DFT results

| Compound | Symmetry | System | Functional | Remark | Result |
|---|---|---|---|---|---|
| gas-phase ion-pair formation e⁻ + ZnMe(OH) → ZnMe⁺ + OH⁻ + e⁻ | - | - | ωB97M-V//ωB97X-D3(BJ) | not checked against measurements | thermochemical threshold at 0 K 9.91 eV |
| gas-phase reaction Fe(CO)4(NH3) → Fe(CO)3(NH3) + CO | - | - | a collision-limit estimate on PBE0-D3(BJ) | not checked against measurements; a ground state's spin is unsure | log10 of an upper bound on the high-pressure rate constant in s⁻¹ at 200 °C 7.1; log10 of an upper bound on the high-pressure rate constant in s⁻¹ at 300 °C 9.2; log10 of an upper bound on the high-pressure rate constant in s⁻¹ at 400 °C 10.7 |
| AlH2(CH3)* on Al/Sc-terminated Al3Sc(111) | - | - | rev-vdW-DF2 | some starts fell apart, so it may be short-lived | adsorption-induced change in zero-point energy 0.04 eV; adsorbate net charge from Bader charge analysis -0.84 e; work function shift on adsorption at 1 adsorbate per 1.16 nm² -0.19 eV; highest harmonic wavenumber of the adsorbate 3026 1/cm |
| the gas-phase ion-pair formation e⁻ + CoH2Cl → CoH2⁺ (rearranged) + Cl⁻ + e⁻ | - | - | B2GP-PLYP-D3(BJ)//ωB97X-D3(BJ) | not checked against measurements; a ground state's spin is unsure; a species has a lower, rearranged form | thermochemical threshold at 0 K 6.05 eV |
| the gas-phase reaction SeMe2 + NH3 → SeMe(NH2) + CH4 | - | - | transition-state theory on r2SCAN-D4//ωB97M-V | not checked against measurements; the program warned about an electronic state; the barrier from the reactants' complex may be much higher | decadic logarithm of the rate per molecule (s⁻¹) at T = 200 °C with 100 Pa of the co-reactant -33.8; decadic logarithm of the rate per molecule (s⁻¹) at T = 300 °C with 100 Pa of the co-reactant -27.3; decadic logarithm of the rate per molecule (s⁻¹) at T = 400 °C with 100 Pa of the co-reactant -22.7 |
| initially bare amorphous InGaZnO4, after replacing 7.7 O per nm² by 2 Cl each | - | 1.16 nm² cell | r2SCAN+rVV10 | a rebuilt layer, which a real surface needn't reach; from a provisional projection; one patch of a glass that a learned potential made | ICOHP_avg,before of retained Zn–O back bonds for surface Zn that ends up bonded to 2 added Cl -1.78 eV; mean ICOHP per intact Zn–O back bond in the modified surface, surface Zn carrying 2 added Cl -1.73 eV |
| wurtzite Al0.75Sc0.25N alloyed with In at 2.08% of the cation sites | - | no applied stress, one SQS realization with cell contents Al35Sc12InN48 | hybrid DFT (HSE06) | the same calculation in r2SCAN+rVV10 missed its lab check | squared thickness-mode coupling factor k_t² 15.3 % |
| reactant complex of the gas-phase ligand exchange MoO2(acac)2 + AlH3 → MoH(O)2(acac) + AlH2(acac) | - | singlet; acac: acetylacetonate | PW6B95-D3(BJ)//ωB97X-D3(BJ) (ωB97X-V for some structures) | not checked against measurements | enthalpy relative to the separated reactants at 298 K -119.2 kJ/mol |
| gas-phase reaction BMe2(NH2) → BMe2 + NH2 | - | - | a collision-limit estimate on r2SCAN-D4//PBE0-D3(BJ) | not checked against measurements | log10 of an upper bound on the high-pressure rate constant in s⁻¹ at 200 °C -39.9; log10 of an upper bound on the high-pressure rate constant in s⁻¹ at 300 °C -29.6; log10 of an upper bound on the high-pressure rate constant in s⁻¹ at 400 °C -22.3 |
| decomposition of surface-bound CH2C(C)CH to surface-bound CHC(C)CH and hydrogen adatom on Mo(111) | - | - | rev-vdW-DF2 | not checked against measurements | ΔE of reaction with adsorbates at infinite separation -0.18 eV |
| gas-phase reaction SeMe(OEt) → SeMe + OEt | - | - | a collision-limit estimate on PBE0-D3(BJ) | not checked against measurements | log10 of an upper bound on the high-pressure rate constant in s⁻¹ at 200 °C -4.1; log10 of an upper bound on the high-pressure rate constant in s⁻¹ at 300 °C -0.1; log10 of an upper bound on the high-pressure rate constant in s⁻¹ at 400 °C 2.7 |
| a CuInP2S6-type monolayer of CuInP2S6 | - | at +1% biaxial strain, uniform polarization reversal at fixed lattice | DFT (r2SCAN) | not checked against measurements | switching barrier 301.41 meV per 10-atom cell |
| surface reaction RhCl(PF3)2(ads) + SiH3(ads) → Rh(PF3)2(ads) + SiH3Cl(ads) on the Si-terminated (011) surface of MnP-type RhSi (lattice parameters b < a < c) | - | - | r2SCAN+rVV10//rev-vdW-DF2 | the same calculation in rev-vdW-DF2 missed its lab check | ΔE‡ from the separately adsorbed reactants 1.06 eV |
| pristine α-Al2O3(0001) | - | surface Al atom (bonded to 3 O, and to Cl of the adsorbate; 0.4 Å above the adsorbate-free surface's top heavy atom; one of 3 alike) beside the adsorbed product of the step MoCl5 → MoCl4* + Cl*, coverage = 0.73/nm2 | r2SCAN on r2SCAN+rVV10 geometries | the product may have lower forms | ground-state Bader charge of Al 2.46 e; Bader charge on Al in the core-hole state, including the charge of the hole 2.87 e; spread of initial-state Al 2p3/2 binding-energy shifts over like sites (maximum minus minimum) 0.09 eV |
| short-circuited MoN(0001)/Pca2_1-Hf0.5Zr0.5O2(111)/MoN(0001) heterostructure with each electrode terminated by its Mo plane | - | single-domain ordered-alloy film of 6 cation layers, abrupt interfaces, NiAs-type MoN coherently strained to the film, cubic fluorite as the polarization reference | r2SCAN+rVV10 | not checked against measurements; the electrode is strained by up to 5.4% | bulk-normalized out-of-plane polarization at the film's midplane 89 % |
| NbAu2 | P6/mmm, no. 191 | - | r2SCAN with spin–orbit coupling + Boltzmann transport | the same calculation in r2SCAN missed its lab check; the phonons aren't converged; the lattice has imaginary phonons at 295 K in one or more functionals | ρ_ph along the a axis at 295 K 28.1 uOhm cm; electron-phonon resistivity at 295 K along [001] 20.0 uOhm cm; orientationally averaged phonon-limited resistivity at 295 K 24.8 uOhm cm |